Computed values

Fe3B2 (space group P4/mbm) by DFT (PBEsol) => total magnetic moment per atom 1.02 μB/atom
Ca2Pd4SnSi3 (space group P-4m2), Al substituting for Si (5-fold site), 1 in 12 by HISS => DOS within ~0.4 eV of E_F 0.362 states/eV per atom
orthorhombic In₃Sn₅ (space group Pmmm), neutral V_Sn (site 2 of 4), indium-rich, 32 atoms/cell by DFT (LDA) => formation enthalpy 0.36 eV
rhombohedral BaBiO₃, Mo_Bi (site 2 of 2), 1 out of 6 by DFT (PBEsol) => ΔE_sub -4.48 eV